r2SCAN run on Hg4SiGe3 [Pmm2] finished: formation energy = 0.2 eV atom⁻¹
r2SCAN run on SnInSbTe4, 2D form finished: formation energy = -0.2 eV atom⁻¹
MACE-MPA-0 (machine-learned potential) run on MnPd4Ni [P-1] finished: formation energy = -0.1 eV atom⁻¹
r2SCAN run on Ga6P3AsSb2 [P3m1] finished: formation energy = -0.3 eV atom⁻¹
HSE06 run on SnGe2STe2 [P-3m1] (remark: doubtful: it includes the strain energy of another functional's geometry) finished: formation energy = -0.1 eV atom⁻¹
SevenNet-0 (machine-learned potential) run on Mg2Hg3Zn2S7 (magnesium mercury zinc sulfide) [R3m] finished: formation energy = -0.7 eV atom⁻¹
SevenNet-0 (machine-learned potential) run on α-quartz silicon dioxide [P3221] finished: formation energy = -2.8 eV atom⁻¹ [experiment: formation enthalpy -910.94 kJ/mol (alpha, 298 K)]
rVV10 run on C5F2BrI2N [P21/c] finished: formation energy = -0.3 eV atom⁻¹